Calculations on a free pair of neutral nitrogen and silver atoms (pair energy minus the sum of the isolated-atom energies, lowest state found) with scalar-relativistic ωB97M-V (remark: not checked against measurements) yield an interaction energy (0.15 Å apart) of 10780.8 eV, an interaction energy (0.2 Å apart) of 6308.3 eV, an interaction energy (0.25 Å apart) of 3938.0 eV, an interaction energy (0.3 Å apart) of 2571.2 eV, an interaction energy (0.35 Å apart) of 1755.5 eV and an interaction energy (0.4 Å apart) of 1249.1 eV. Calculations on a free pair of neutral helium and palladium atoms (pair energy minus the sum of the isolated-atom energies, lowest state found) with scalar-relativistic r²SCAN (remark: not checked against measurements) yield an interaction energy (0.07 Å apart) of 10769.6 eV, an interaction energy (0.1 Å apart) of 6256.2 eV, an interaction energy (0.125 Å apart) of 4314.3 eV, an interaction energy (0.15 Å apart) of 3126.1 eV, an interaction energy (0.2 Å apart) of 1837.0 eV and an interaction energy (0.25 Å apart) of 1193.3 eV.